Calculated properties

| Crystal | Symmetry | Theory | Result |
|---|---|---|---|
| Nb2YLaO8 | C2 | DFT (r2SCAN) | shear modulus (Hill average) 53.16 GPa; Young's modulus (Hill average) 140.6 GPa; highest zone-centre vibration of the computed cell 806.6 cm⁻¹; energy of mixing from LaNbO4 and YNbO4 in the C2/c structure 13.51 meV/atom; Poisson's ratio (Hill average) 0.322; longitudinal speed of sound in a polycrystal 5.959 km/s |
| TeSe5 | C2 | PET-MAD-S 1.6 (machine-learned potential) | shear modulus (Hill average) 5.94 GPa; Young's modulus (Hill average) 14.83 GPa; highest zone-centre vibration of the computed cell 228.3 cm⁻¹; Poisson's ratio (Hill average) 0.248; longitudinal speed of sound in a polycrystal 1.951 km/s; transverse speed of sound in a polycrystal 1.130 km/s |
| Ga2TeSe | P-3m1 | PET-OMat-S+D3(BJ) (machine-learned potential) | shear modulus (Hill average) 17.14 GPa; Young's modulus (Hill average) 42.71 GPa; elastic constant C11 78.67 GPa; elastic constant C12 21.39 GPa; elastic constant C13 8.70 GPa; elastic constant C33 37.57 GPa |
| AlSc2GaN4 | Pm | PET-OMat-S (machine-learned potential) | shear modulus (Hill average) 54.21 GPa; Young's modulus (Hill average) 145.0 GPa; highest zone-centre vibration of the computed cell 676.3 cm⁻¹ |
| IrPtSi2 | P21/m | PET-MAD-S 1.6 (machine-learned potential) | shear modulus (Hill average) 96.17 GPa; Young's modulus (Hill average) 243.8 GPa; Poisson's ratio (Hill average) 0.268; longitudinal speed of sound in a polycrystal 4.926 km/s; transverse speed of sound in a polycrystal 2.774 km/s; elastic Debye temperature 374.8 K |
| In5P3Sb2 | I-4m2 | DFT-PBEsol | shear modulus (Hill average) 25.57 GPa; Young's modulus (Hill average) 66.40 GPa; elastic constant C11 95.26 GPa; elastic constant C12 27.00 GPa; elastic constant C13 43.24 GPa; elastic constant C33 77.12 GPa |
| zinc-blende SiGe | F-43m | PET-OMAD-S (machine-learned potential) | shear modulus (Hill average) 46.46 GPa; Young's modulus (Hill average) 115.9 GPa; energy of mixing from Si and Ge in the Fd-3m structure 11.05 meV/atom; Poisson's ratio (Hill average) 0.248; longitudinal speed of sound in a polycrystal 5.928 km/s; transverse speed of sound in a polycrystal 3.432 km/s |
| Mg6TeSeO12 | R-3 | DFT-PBEsol | shear modulus (Hill average) 74.84 GPa; Young's modulus (Hill average) 189.4 GPa; elastic constant C11 245.0 GPa; elastic constant C12 89.04 GPa; elastic constant C13 83.21 GPa; elastic constant C33 214.9 GPa |